DFT results

Compound & Space group & Case & Functional & Remark & Result \\
\hline
Au2Ga2Te3Se & C2 & - & PET-OMat-S (machine-learned potential) & doubtful: the cell and its end members may not have kept one structure & formation energy referenced to the I-42d phases of AuGaTe2 and AuGaSe2 7.054 meV atom⁻¹ \\
ordered Hf0.5Zr0.5Li & P4mm & in the HfZrAg2 lattice & r²SCAN & - & mean distance to the closest neighbouring atom 2.883 Å; mean Li-site bond distance (CN = 14) 3.105 Å \\